Simulation summary

* α-cristobalite SiO2(101) slab terminated by 4.9 single Si–OH groups per nm² of surface, etch step (*CH2)SiF(CH3)2 + HF(g) + H2O(g) → *CH3 + H2O(g) + SiF2(CH3)2(g) (HF breaking the last Si-C back bond, with H2O as the proton's relay), 1.63 nm² supercell: HSE06-D3(BJ)//r2SCAN+rVV10 (remark: not checked against measurements) co-adsorption energy of the two reactant molecules (negative if bound) -1.25 eV, net energy change from isolated reactants to isolated products -0.95 eV, net energy change from separated reactants to separated products at the best site located -1.00 eV, reaction energy ΔEr (free reactants to adsorbed products, desorption excluded) -2.03 eV, E_des (both gaseous products together) 1.09 eV
* β-Si3N4(0001) with 6.0 NH2 and 6.0 NH per nm², etch step (*N)2(*NH)SiF + HCl(g) + NH3(g) → (*N)2SiClF···*NH2 + NH3(g) (HCl adding across the Si-N back bond (to *NH), with NH3 as the proton's relay), 1.50 nm² cell: HSE06-D3(BJ)//r2SCAN+rVV10 (remark: not checked against measurements; a proton is already shared or passed in the adsorbed state) co-adsorption energy of the two reactant molecules (negative if bound) -1.75 eV
* Si(100)-(2×1):H with one H per dimer atom, etch step (*Si)2(*SiH)SiF + HF(g) + H2O(g) → (*Si)(*SiH)SiF2 + *SiH + H2O(g) (HF breaking the Si-Si back bond, with H2O as the proton's relay; doped with P; P in place of a subsurface Si, two bonds from the site), 1.18 nm² supercell: RPBE//r2SCAN+rVV10 (remark: not checked against measurements; a state is metallic, and so sensitive to the k-mesh) co-adsorption energy of the two reactant molecules (negative if bound) -0.27 eV, net energy change from separated reactants to separated products at the best site located -0.36 eV